- BaGa₂MoS₆ in P1: r2SCAN meta-GGA density 3.81 g/cm³, energy above competing phases 49 meV/atom, cohesive energy 4.33 eV/atom, states at Fermi level 0.12 per eV per atom